Calculations on a silicon monovacancy near the interface of Si3N4 with the (001) face of silicon (2.5 Å on the Si side of interface 1, site bonded to 4 Si atoms) with HSE06 (remark: one site in one model; the carrier is trapped on other atoms nearby; its rebonding leaves an atom further out short of a bond) yield a net magnetic moment (spin only) in charge state +1 of 1 μ_B, a shortest Si-Si distance across the vacancy in charge state +1 of 2.50 Å and a peak single-atom spin from Hirshfeld population analysis, on Si, in the +1 charge state of 0.56 μ_B. With rev-vdW-DF2, we obtain for SiH2I2(ads) → SiH2I(ads) + I(ads) on TaSi2(10-12) (Si termination, Br precoverage 7.9 nm⁻²) (slab area 1.53 × 10⁻¹⁴ cm² per cell) (remark: not checked against measurements; the surface itself rearranges; an adsorbed state may be short-lived; it may split as it lands; the layer rearranges into a higher form than its reference, and a lower one may exist; the layer has a lower arrangement that the search missed; may include a further rebuilding of the surface) an energy of reaction with all species adsorbed separately of 0.67 eV. With LAK on r2SCAN geometries, we obtain for a Ga atom (bonded to 5 O at 1.84 to 2.21 Å) in non-crystalline In–Ga–Zn oxide with [In]:[Ga]:[Zn] = 10:1:1 (defect-free quenched configuration #7) (remark: such values missed their lab check; a learned potential made the glass) a ⁷¹Ga quadrupolar coupling constant C_Q of 19.6 MHz. Calculations on wurtzite AlN with Y on 33.3% of the cation sites ((0001) film at -2% biaxial strain, one quasi-random Al32Y16N48 cell, uniform polarization reversal through the layered hexagonal structure) with PBEsol (remark: not checked against measurements) yield a ferroelectric switching barrier of 409.1 meV per formula unit and a reaction energy of polarization switching, E_final − E_initial, without dopant rearrangement of 2.4 meV per formula unit. With r2SCAN molecular dynamics, we obtain for the recoil ejection of Sr from the surface of bare tetragonal SrTiO3(001), SrO-ended (Sr sitting 0.19 Å below the top atom, 8-fold coordinated to substrate O, one run after a 11.77 eV kick straight out along the normal, lateral cell area 1.21 nm², 0 K) a ΔE_pot at 102.47 fs of 9.27 eV, a ΔE_pot at 132.47 fs of 9.87 eV and a ΔE_pot at 171.47 fs of 10.50 eV. With CCSD(T) with a fixed core hole on r2SCAN+rVV10 geometries, we obtain for a Si atom (bonded to 3 H and N; one of 3 alike) of gaseous trisilylamine (SiH3(NSi2H6)) (isolated, in vacuum) an E_B(Si 2p3/2) − E_B(Si 2p3/2 of Si bonded to 4 H in gas-phase SiH4) of 0.05 eV. With r2SCAN ΔSCF, we obtain for a random atom in Ga-Zn-O in the amorphous phase (Ga:Zn at. ratio 1:2) (undefected) (remark: not checked against measurements; a learned potential made the glass) a mean Zn 2p core-level binding-energy shift over the 3 sites bonded to 5 O (relative to the Zn mean in the defect-free film) of 0.05 eV. Calculations on the V(N)-C(Si) associate in β-trisilicon tetranitride (N site with 3 Si ligands, mean bond length 1.74 Å, net spin moment 0 μB when the charge is -1 and 1 μB when it is -2, metastable geometry at charge -2) with HISS + one-dimensional multiphonon theory with HSE06 coupling (remark: such values missed their lab check badly, and real capture can be far faster) yield an electron capture cross section by direct multiphonon emission at 300 K for the defect in charge state -1 of 9.4e-19 cm². With LAK on r2SCAN geometries, we obtain for an O atom (bonded to 2 In and 1 Zn at 1.86 to 2.09 Å) in In-Zn-O in the amorphous phase (In:Zn at. ratio 2:1) (defect-free quenched configuration #7) (remark: such values missed their lab check; a learned potential made the glass) a ¹⁷O quadrupole coupling constant (C_Q) of 4.38 MHz. Calculations on Zr(NMe2)4 adsorbed on hydroxylated bixbyite In2O3(111), with 3.4 bridging OH per nm² (molecular adsorption, coverage 0.56 nm⁻²) with rev-vdW-DF2//r2SCAN+rVV10 (remark: not checked against measurements; at best metastable, as a reacted form is lower in r2SCAN+rVV10; a bond of the surface opens) yield an adsorption energy E_ads (negative = exothermic) of -1.62 eV. With HSE06, we obtain for a single O vacancy in the near-interface region of an amorphous SiO2/(-201)-oriented β-Ga2O3 structure (3.0 Å from interface 2 on the β-Ga2O3 side, 4-fold Ga-coordinated site) (remark: one site in one model) a net magnetic moment (spin only) in charge state 0 of 0.00 μ_B and a shortest Ga-Ga distance across the vacancy in charge state 0 of 2.52 Å. With r2SCAN, we obtain for Nb diffusion along the coincidence-site-lattice interface between Cu(111) and β-Si3N4(0001) (periodic interface cell with 9:1 surface cells, 0° between the lattices, Si3N4 strain -0.3% × -0.3%) (remark: this method missed its lab check; an idealized interface) an energy difference between substitutional Nb and the most stable state of Nb there of 0.15 eV, a relative energy of the substitutional Nb–vacancy pair on Cu sites, referenced to the most stable Nb state there of 0.00 eV and an energy of interstitial or interstitialcy Nb above the most favourable Nb configuration there of 0.52 eV. Calculations on the aqueous cleavage of the Si-N bond of Si(OSiH3)3-NHSiH3 (a cluster model of silicon oxynitride) by OH⁻ with N(CH3)4⁺ (3 further explicit waters, etchant at 1 mol/L, its parts already together, associative path) with ωB97M-V/SMD//B3LYP-D4 (remark: this method missed its lab check; ωB97M-V's Si-N barriers are far below those from measured etch rates) yield a ΔG‡ at 25 °C (maximum rise in G from the reactants or any prior minimum) of 51.6 kJ mol⁻¹ and a per-bond log10 TST rate (rate in s⁻¹) for 1 M preassociated etchant at T = 25 °C of 3.7. Calculations on cleavage along the (001) plane of zirconium oxide [P42/nmc] (tetragonal polymorph, symmetric O termination at a 0.56 Å interlayer cut, reconstructed surface cell 3.60 × 7.20 Å) with r2SCAN (remark: not checked against measurements) yield a relaxed cleavage energy (sum over both faces, most stable structure found in r2SCAN) of 2.73 J/m^2. With DD-PBE0 on r2SCAN+rVV10 geometries, we obtain for perovskite-phase SrZrO3 with Hf occupying 2 of the Zr sites in 8 formula units (single SQS, zero stress, space group P21/m) (remark: not checked against measurements) a computed energy band gap of 5.88 eV. Calculations on the ligand transfer F* + SiCl(CH3)3 → Cl* + SiF(CH3)3, which hands Cl to a top Al atom (originally bonded to 3 O and 3 F) on fluorinated α-Al2O3(0001), with 15.3 F per nm² (1.37 nm² cell) with RPBE//r2SCAN+rVV10 (remark: not checked against measurements; a surface atom is also pulled from its site; the product has a lower form) yield a net reaction energy including product desorption, relative to the separated reactants of 1.62 eV and a desorption energy (E_des) of the gas-phase product of 0.17 eV.